First-principles data

r²SCAN run on NaMo6Se8 (R-3), neutral Se vacancy (next to 4 Mo), 30-atom cell, from the pure elements finished: formation energy = 2.9 eV
LDA run on MoSi3C4 (Pmm2), Ga substituting for Si (site 2 of 2), 8.33% Ga finished: density of states within about 0.4 eV of the Fermi level = 0.335 states/eV per atom